Sr3Ti2NbO9 in P4/mmm by PBE => D(E) averaged from about 0.4 eV below to about 0.4 eV above EF 0.183 states/eV per atom
magnesium zinc selenide (Mg₃Zn₅Se₈) in Pm, no. 6 by r2SCAN => average Se-site bond length (4 nearest neighbors) 2.500 Å